Calculated properties

[PBEsol+DMFT] orthorhombic Mg4RhAu (Cmmm): largest lasting moment of a d shell in the paramagnet = 0.067 μB, largest instantaneous moment of a d shell = 0.929 μB, mass enhancement of the quasiparticles = 1.048
[r2SCAN] Co9AgSn2 (P-3m1): density of states within about 0.4 eV of the Fermi level = 0.813 states/eV per atom, spin polarisation near the Fermi level = -62.07 %, largest spin moment on one atom = 2.119 μB
[HSE06] orthorhombic BaPbNCl (Pmm2), at a pressure of 1.5 GPa: volume = 26.3 Å³ per atom
[PBEsol] Y6FeBi2 (P-62m): volume = 26.8 Å³ per atom